Crystal  Symmetry  Theory  Density [g/cm^3]  Formation energy ΔEcp relative to the most competing phases [meV atom⁻¹]  Cohesive energy [eV per atom]  lab value
Br5 Cs2 La1  P21/m  r2SCAN+rVV10  4.03  50  3.82  -
Br1 Cs1 Cu2 I2  Cmcm  r2SCAN  4.85  24  2.84  -
F6 Hg1 Zn2  Pnnm  r2SCAN  6.28  43  3.19  -
As4 Ga2 Sr3  C2/c  r2SCAN  4.78  -6  3.56  density = 4.847 g/cm³ (single crystal, 200 K, calculated from X-ray cell)